Simulation summary

- (112̄2)-oriented Sc₃Zr₂In₃ surface [No. 193]: r2SCAN meta-GGA surface energy 1.3 J/m2